Simulation summary

- Ca2Ni2Rh (space group Immm, orthorhombic): r2SCAN plasma energy (a) 4.3 eV, plasma energy (b) 3.9 eV, plasma energy (c) 1.6 eV
- β′-AgZn: r2SCAN plasma energy 9.7 eV, root mean square Fermi speed 1.54 ×10⁶ m/s, states of both spins at Fermi level 0.23 per eV per atom, electron phonon coupling lambda 0.40, transport electron phonon coupling 0.43, phonon energy below which half of the transport coupling lies 8.1 meV
- Hf2S (space group P6_3/mmc, hexagonal): r2SCAN plasma energy 3.0 eV, root mean square Fermi speed 0.41 ×10⁶ m/s, states of both spins at Fermi level 0.39 per eV per atom, electron phonon coupling lambda 0.30, transport electron phonon coupling 0.35, phonon energy below which half of the transport coupling lies 14 meV
- BaPt3Cu2 (space group P6/mmm, hexagonal): r2SCAN plasma energy 3.6 eV, root mean square Fermi speed 0.54 ×10⁶ m/s, coupling weighted logarithmic mean phonon energy 11 meV, coupling weighted root mean square phonon energy 12 meV, lambda times mean square phonon energy 31 meV², phonon energy below which half of lambda lies 11 meV
- SmIr2Ge2 (space group P4/nmm): r2SCAN plasma energy 4.0 eV, root mean square Fermi speed 0.48 ×10⁶ m/s, states of both spins at Fermi level 0.48 per eV per atom, electron phonon coupling lambda 0.70, transport electron phonon coupling 0.73, phonon energy below which half of the transport coupling lies 9.6 meV
- FePd6Cu (space group P4/mmm): PBEsol plasma energy (carriers by spin, majority) 4.9 eV, states at Fermi level (carriers by spin, majority) 0.40 per eV per atom, electron phonon coupling lambda (carriers by spin, majority) 0.19, transport electron phonon coupling (carriers by spin, majority) 0.18, plasma energy (carriers by spin, minority) 3.1 eV, states at Fermi level (carriers by spin, minority) 0.68 per eV per atom
- D022 TaNi3 (space group I4/mmm, tetragonal): r2SCAN plasma energy 4.3 eV, root mean square Fermi speed 0.49 ×10⁶ m/s, states of both spins at Fermi level 0.37 per eV per atom, electron phonon coupling lambda 0.16, transport electron phonon coupling 0.17, phonon energy below which half of the transport coupling lies 21 meV
- Sr2Au3ZnGe4 (space group P-4m2, tetragonal): r2SCAN plasma energy 4.7 eV, root mean square Fermi speed 0.74 ×10⁶ m/s, coupling weighted logarithmic mean phonon energy 8.6 meV, coupling weighted root mean square phonon energy 12 meV, lambda times mean square phonon energy 91 meV², phonon energy below which half of lambda lies 8.1 meV
- SrRu2As2 (space group I4/mmm, tetragonal): r2SCAN plasma energy (a) 3.5 eV, plasma energy (c) 3.3 eV
- Mg4RhPtSi2 (space group P-6m2, hexagonal): r2SCAN plasma energy (a) 5.9 eV, plasma energy (c) 0.95 eV
- ZrTiAs (space group I4/mmm, tetragonal): r2SCAN plasma energy (a) 4.1 eV, plasma energy (c) 2.0 eV
- Ir2Si (space group Pnma): PBEsol + SOC plasma energy (a) 2.9 eV, plasma energy (b) 3.0 eV, plasma energy (c) 2.1 eV